When Zr53Hf34P13 glass (at.%) is calculated with DFT (r2SCAN) (remark: a learned potential made the glass; some cells are partly ordered; this method failed its lab check), the κ_e + κ_L at 600 K is 8.91 W/m·K.
We ran DFT (r2SCAN) on Cu44Zr29Ni16B11 glass (at.%) (remark: a learned potential made the glass; this method failed its lab check) and found that its κ_e + κ_L at 100 K is 1.88 W/m·K, its κ_e + κ_L at 150 K is 2.65 W/m·K, its κ_e + κ_L at 200 K is 3.37 W/m·K, its κ_e + κ_L at 250 K is 4.08 W/m·K, its κ_e + κ_L at 400 K is 6.18 W/m·K and its κ_e + κ_L at 500 K is 7.58 W/m·K.